Computed values

DFT-r2SCAN predicts that TaPt6Ga (P4/mmm) has a density of states within about 0.4 eV of the Fermi energy of 0.280 states/eV per atom.
MGGAC predicts that tin replacing aluminum in CoPtNi2Al4 (I4/mmm) (1 in 16) has a density of states within about 0.4 eV of the Fermi energy of 0.311 states/eV per atom, a DOS spin polarization near EF of -7.78 %, a total magnetization of the cell of 7.145 μ_B and a largest on-site spin moment of 1.482 μ_B.
DFT-PBEsol gives boron replacing carbon (site 4 of 5) in W2Mo2CrC5 (Amm2) (1 in 25) a density of states within about 0.4 eV of the Fermi energy of 0.264 states/eV per atom.
DFT-HSE06 predicts that a neutral Sn-on-Nb antisite (14-fold site) in Nb6FeSn2 (P31m) (27-atom cell) has a density of states within about 0.4 eV of the Fermi energy of 0.506 states/eV per atom.
MS-PBEl gives hafnium replacing lanthanum (3-fold site) in La5Ru2Zn (Fmmm) (1 in 20) a density of states within about 0.4 eV of the Fermi energy of 0.919 states/eV per atom.
r2SCAN+SOC gives Y8SbTe4Se3 (R-3m) a density of states within about 0.4 eV of the Fermi energy of 0.435 states/eV per atom.
DFT-PBEsol predicts that a neutral Ti vacancy (site 3 of 4) in Ti4VAl2C3 (R3m) (40-atom cell) has a density of states within about 0.4 eV of the Fermi energy of 0.410 states/eV per atom.
DFT-PBEsol gives a neutral Pd vacancy (next to 2 Au and 10 Pd) in Pd8Au (I4/mmm) (27-atom cell) a density of states within about 0.4 eV of the Fermi energy of 1.602 states/eV per atom.